Calculations on HfV2WO10 (space group P4) (at 10 GPa) with HSE yield an onset of strong absorption (10 per μm) of 4.624 eV, a reflectance at 589 nm of 15.22 %, a refractive index at 589 nm of 2.279, an extinction coefficient at 589 nm of 0.000, a refractive index at 193 nm of 2.182 and an extinction coefficient at 193 nm of 1.305.